Calculated properties

Ta(110) whose terrace holds 0.8 Br atoms per nm², etch step *TaBr + *Br → TaBr2(g) (the Ta is an adatom, and takes Br from the terrace), 1.23 nm² cell / rev-vdW-DF2//r2SCAN+rVV10 (remark: not checked against measurements; its electronic state is in doubt; the open-shell product is less sure) / overall barrier (largest rise from any state to a later one, desorption included) 6.23 eV
outward migration of fluorine at the Si-terminated (112) face of tetragonal MoSi2, the most weakly bound atom of an adsorbed layer of 4.8 F atoms/nm² (4 per cell), with the others left on the surface, from its most stable site up to 2.15 Å deep to that on the surface / rev-vdW-DF2 (remark: not checked against measurements; a host atom moved far off its site; the highest saddle may be that of a move along the surface; the saddle leads to a state with a displaced host atom) / overall barrier (without zero-point energy) 1.19 eV / zero-point correction to the barrier -0.03 eV
inward diffusion of B at the Ni-terminated δ-Ni2Si(100) surface, axes b < a < c, 1.9 B atoms/nm², from its most stable site on the surface to that up to 2.15 Å deep / r2SCAN+rVV10 on rescaled rev-vdW-DF2 geometries (remark: not checked against measurements) / overall barrier (without zero-point energy) 0.82 eV
hydroxylated α-Al2O3(0001), with 15.3 bridging OH per nm², reaction O-H* + SnMe(NMe2)3 → O-SnMe(NMe2)2* + HNMe2 (first ligand exchange), 1.37 nm² cell / r2SCAN+rVV10 (remark: this method missed its lab check on barriers; includes a rearrangement after desorption) / overall barrier (largest rise from any state to a later one, desorption included) 0.70 eV
outward migration of oxygen at Pt(111), the most weakly bound atom of an adsorbed layer of 10.6 O atoms/nm² (5 per cell), with the others left on the surface, from its most stable site up to 2.15 Å deep to that on the surface / rev-vdW-DF2 (remark: not checked against measurements; the layer reconstructs the surface, and other reconstructions may be lower) / overall barrier (without zero-point energy) 0.93 eV / zero-point correction to the barrier -0.04 eV / rate prefactor (300 °C) 9.7e+12 s⁻¹
monoclinic ZrO2(-111) with a bridging hydroxyl coverage of 4.5 OH/nm², reaction O-H* + (O)2Zr(NMe2)2* → (O)3Zr(NMe2)* + HNMe2 (later ligand exchange; following O-H* + Zr(NMe2)4 → O-Zr(NMe2)3* + HNMe2 and then O-H* + O-Zr(NMe2)3* → (O)2Zr(NMe2)2* + HNMe2; the grafted Zr is bonded to four O of the surface), 1.33 nm² cell / r2SCAN+rVV10 (remark: this method missed its lab check on barriers; may be largely strain; the path ends above the lowest product, and the step's own rise may be far lower) / overall barrier (largest rise from any state to a later one, desorption included) 1.79 eV
inward Si diffusion at Al-terminated θ-CuAl2(001), 1.4 Si atoms/nm², from its most stable site on the surface to that 2.15 to 5 Å deep / rev-vdW-DF2 (remark: not checked against measurements; the saddle leads to a state with a displaced host atom) / overall barrier (without zero-point energy) 1.94 eV
GaN(0001) with OH on 75% and H2O on 25% of the top-layer Ga atoms, reaction O-H* + Ti(NMe2)4 → O-Ti(NMe2)3* + HNMe2 (first ligand exchange), 1.05 nm² cell / RPBE//r2SCAN+rVV10 (remark: r2SCAN+rVV10 missed its lab check on barriers; a higher saddle may lie on the way; includes a rearrangement after desorption; other bonds change too; the polar slab has an unscreened field; the saddle covers only a later part of the step; the saddle may be that of another motion) / overall barrier (largest rise from any state to a later one, desorption included) 1.11 eV
outward diffusion of B at the ferromagnetic Ni(111) surface, 2.1 B atoms/nm², from its most stable site 2.15 to 4.3 Å deep to that up to 2.15 Å deep / r2SCAN+rVV10 on rescaled rev-vdW-DF2 geometries (remark: not checked against measurements) / overall barrier (without zero-point energy) 1.59 eV
trimethylsilylated amorphous SiO2 (2.1 OSi(CH3)3 nm⁻², 2.1 OH nm⁻²), etch step (*O)3Si(OH) + HF(g) + H2O(g) → (*O)2SiF(OH) + *OH + H2O(g) (HF breaking the Si-O back bond, with H2O as the proton's relay), at the Si that starts bonded to O at 1.60, O at 1.61, O at 1.62 and O at 1.65 Å, whose 1.61 Å bond breaks, 1.45 nm² cell / r2SCAN+rVV10 (remark: this method missed its lab check on barriers; a better way to the gas may need less; a higher saddle may lie on the way; a lower path may exist; one patch of a glass that a learned potential made; one site of one small amorphous model) / overall barrier (largest rise from any state to a later one, desorption included) 1.91 eV
(010)-oriented β-Ga2O3 with a hydroxylated surface, 5.8 terminal and 5.8 bridge-bonded OH per nm², reaction O-H* + Ga(NEt2)3 → O-Ga(NEt2)2* + HNEt2 (first ligand exchange), 1.37 nm² cell / RPBE//r2SCAN+rVV10 (remark: r2SCAN+rVV10 missed its lab check on barriers; other bonds change too; the path ends above the lowest product, and the step's own rise may be far lower) / overall barrier (largest rise from any state to a later one, desorption included) 0.95 eV
α-AlF3 (11-20), ligand transfer F* + AlCl(CH3)2 → Cl* + AlF(CH3)2, which hands Cl to a top Al atom (originally bonded to 5 F), 1.39 nm² cell / ωB97M-V//r2SCAN+rVV10 (remark: r2SCAN+rVV10 missed its lab check on barriers; a higher saddle may lie on the way; a lower path may exist; a more strongly bound state lies off this path) / overall barrier (largest rise from any state to a later one, desorption included) 2.03 eV
outward migration of oxygen at Ru(10-10), the most weakly bound atom of an adsorbed layer of 4.3 O atoms/nm² (3 per cell), with the others left on the surface, from its most stable site up to 2.15 Å deep to that on the surface / rev-vdW-DF2 (remark: not checked against measurements; the saddle leads to a state with another adatom moved) / overall barrier (without zero-point energy) 0.02 eV
out-diffusion of H at Si-terminated C49-TiSi2(021), axes a < c < b, the most weakly bound atom of an adsorbed layer of 9.8 H atoms/nm² (8 per cell), with the others left on the surface, from its most stable site 2.37 to 4.73 Å deep to that up to 2.37 Å deep / BEEF-vdW on rescaled rev-vdW-DF2 geometries (remark: not checked against measurements; the real surface would probably be partly covered by its own adatoms; metastable, as a structure with another adatom moved lies lower; a lower minimum on the inner side makes the barrier from there higher; the saddle leads to a state with another adatom moved) / overall barrier (without zero-point energy) 0.00 eV
inward migration of sulfur at the Si/Ti-terminated (210) surface of TiSi, axes b < c < a, 1.0 S atoms/nm², from its most stable site on the surface to that up to 2.15 Å deep / r2SCAN+rVV10 on rescaled rev-vdW-DF2 geometries (remark: not checked against measurements; the saddle leads to a state with a displaced host atom) / overall barrier (without zero-point energy) 4.21 eV
five-coordinate site of ScF3(100), ligand transfer F* + HI → I* + HF, which hands I to a top Sc atom (originally bonded to 5 F), 1.62 nm² cell / RPBE//r2SCAN+rVV10 (remark: r2SCAN+rVV10 missed its lab check on barriers; a barrierless path may exist; a higher saddle may lie on the way; a more strongly bound state lies off this path; the saddle covers only a later part of the step; the saddle may be that of another motion) / overall barrier (largest rise from any state to a later one, desorption included) 0.70 eV
inward migration of oxygen at the Co/Si-terminated (110) surface of CoSi2, 1.2 O atoms/nm², from its most stable site on the surface to that up to 2.15 Å deep / BEEF-vdW on rescaled rev-vdW-DF2 geometries (remark: not checked against measurements; a lower route may have been missed) / overall barrier (without zero-point energy) 3.42 eV
hydroxylated hexagonal La2O3(0001), with 10.0 OH per nm², reaction O-H* + O-Zr(C5H5)(NMe2)2* → (O)2Zr(C5H5)(NMe2)* + HNMe2 (later ligand exchange; following O-H* + ZrCp(NMe2)3 → O-Zr(C5H5)(NMe2)2* + HNMe2; the grafted Zr is bonded to one O and one OH of the surface), 1.20 nm² cell / r2SCAN+rVV10 (remark: this method missed its lab check on barriers; may be largely strain; other bonds change too; the path ends above the lowest product, and the step's own rise may be far lower) / overall barrier (largest rise from any state to a later one, desorption included) 0.71 eV
monoclinic HfO2(-111) with hydroxyl coverages of 2.3 OH/nm² (terminal) and 2.3 OH/nm² (bridging), reaction O-H* + Mo(NtBu)2(NMe2)2 → O-Mo(NtBu)2(NMe2)* + HNMe2 (first ligand exchange), 1.31 nm² cell / r2SCAN+rVV10 (remark: this method missed its lab check on barriers; no saddle was found; the barrier from the intact adsorbed state is unknown; the path ends above the lowest product, and the step's own rise may be far lower) / overall barrier (largest rise from any state to a later one, desorption included) 0.92 eV
pristine TiO2-terminated (001) facet of SrTiO3 in its tetragonal phase, etch step *OH + *OH → *O + H2O(g) (H2O forming from OH and a neighbouring OH; once the site has reacted with 2 HF), 1.21 nm² cell / RPBE//r2SCAN+rVV10 (remark: not checked against measurements; a higher saddle may lie on the way; the initial surface may have a lower form) / overall barrier (largest rise from any state to a later one, desorption included) 0.76 eV
LaF3 surface with (0001) orientation, ligand transfer F* + AlCl(CH3)2 → CH3* + AlFCl(CH3), which hands CH3 to a top La atom (originally bonded to 9 F; already with 1 CH3 in place of as many F), 1.33 nm² cell / ωB97M-V//r2SCAN+rVV10 (remark: r2SCAN+rVV10 missed its lab check on barriers; a higher saddle may lie on the way; a lower path may exist; the ligand ends on another atom) / overall barrier (largest rise from any state to a later one, desorption included) 2.86 eV
HfF4(100), ligand transfer F* + Ti(NMe2)4 → NMe2* + TiF(NMe2)3, which hands NMe2 to a top Hf atom (originally bonded to 6 F), 1.52 nm² cell / ωB97M-V//r2SCAN+rVV10 (remark: r2SCAN+rVV10 missed its lab check on barriers; a higher saddle may lie on the way; a lower path may exist; a more strongly bound state lies off this path) / overall barrier (largest rise from any state to a later one, desorption included) 1.50 eV
CdF2(111), ligand transfer F* + SiHCl(CH3)2 → Cl* + SiHF(CH3)2, which hands Cl to a top Cd atom (originally bonded to 7 F), 1.50 nm² cell / HSE06-D3(BJ)//r2SCAN+rVV10 (remark: r2SCAN+rVV10 missed its lab check on barriers; a more strongly bound state lies off this path) / overall barrier (largest rise from any state to a later one, desorption included) 0.42 eV
outward diffusion of P at the Cu(100) surface, 1.7 P atoms/nm², from its most stable site 2.15 to 4.3 Å deep to that on the surface / r2SCAN+rVV10 on rescaled rev-vdW-DF2 geometries (remark: not checked against measurements; the saddle leads to a state with a displaced host atom) / overall barrier (without zero-point energy) 0.24 eV
β-ZrF4(100), ligand transfer F* + Hhfac → hfac* + HF, which hands hfac to a top Zr atom (originally bonded to 6 F), 1.54 nm² cell / ωB97M-V//r2SCAN+rVV10 (remark: r2SCAN+rVV10 missed its lab check on barriers; a more strongly bound state lies off this path) / overall barrier (largest rise from any state to a later one, desorption included) 0.75 eV
outward F diffusion at the mixed Ru/Si-terminated (110) surface of CsCl-type RuSi, 1.4 F atoms/nm², from its most stable site 2.15 to 4.3 Å deep to that up to 2.15 Å deep / rev-vdW-DF2 (remark: not checked against measurements; the shallow and deep sites lie at nearly one depth) / overall barrier (without zero-point energy) 0.16 eV
diffusion of subsurface B toward the stepped Rh(211) surface, 1.4 B atoms/nm², from its most stable site 2.15 to 4.3 Å deep to that up to 2.15 Å deep / r2SCAN+rVV10 on rescaled rev-vdW-DF2 geometries (remark: not checked against measurements; the slab may have a lower magnetic state) / overall barrier (without zero-point energy) 1.95 eV
amorphous Ta2O5 surface with an OH density of 4.7 nm⁻², reaction O-Ti(NMe2)3* + H2O → O-Ti(NMe2)2(OH)* + HNMe2 (co-reactant's ligand exchange; following O-H* + Ti(NMe2)4 → O-Ti(NMe2)3* + HNMe2; the grafted Ti is bonded to two O and one OH of the surface), 1.27 nm² cell / r2SCAN+rVV10 (remark: this method missed its lab check on barriers; a barrierless path may exist; a higher saddle may lie on the way; a lower path may exist; one patch of a glass that a learned potential made; other bonds change too; the path ends above the lowest product, and the step's own rise may be far lower) / overall barrier (largest rise from any state to a later one, desorption included) 0.74 eV
outward diffusion of H at the Al-terminated Al3Ti(110) surface, 1.4 H atoms/nm², from its most stable site 2.15 to 5 Å deep to that up to 2.15 Å deep / rev-vdW-DF2 (remark: not checked against measurements) / overall barrier (without zero-point energy) 0.21 eV / zero-point correction to the barrier -0.01 eV / rate prefactor (300 °C) 7.6e+12 s⁻¹
bare (110) surface of rutile TiO2, etch step *Ti + *OH + HF(g) → *Ti-F + H2O(g) (HF turning OH into H2O; once the site has reacted with 1 HF), 1.15 nm² cell / r2SCAN+rVV10 (remark: not checked against measurements; a better way to the gas may need less; no saddle was found; sensitive to the slab's thickness) / overall barrier (largest rise from any state to a later one, desorption included) 1.76 eV
Si(100)-2×1 with the dangling bond of every dimer atom saturated by one Cl, etch step (*O)2(*SiCl)SiCl → the surface without it + SiCl2(g) (SiCl2 leaving, with its neighbour's Cl; O inserted in two of its back bonds), 1.18 nm² cell / r2SCAN+rVV10 (remark: this method missed its lab check on barriers; a spin crossing wasn't calculated; for the first to leave a perfect terrace; other bonds change too; the products lie above the transition state; the saddle covers only part of the step) / overall barrier (largest rise from any state to a later one, desorption included) 3.62 eV
N out-diffusion at Si-terminated NbSi2(10-12), the most weakly bound atom of an adsorbed layer of 4.9 N atoms/nm² (5 per cell), with the others left on the surface, from its most stable site up to 2.15 Å deep to that on the surface / RPBE on rescaled rev-vdW-DF2 geometries (remark: not checked against measurements) / overall barrier (without zero-point energy) 0.49 eV